{"formula": "TiAl2", "sg": "No. 59", "xc": "r2SCAN+rVV10", "mean density of states in a window of roughly ±0.2 eV centred on EF [states/eV per atom]": 0.630}
{"formula": "BaZn2Ni", "sg": "No. 160", "xc": "PET-OMat-S (machine-learned potential)", "remark": "without LO-TO splitting", "highest-frequency Γ mode without LO–TO splitting [1/cm]": 203}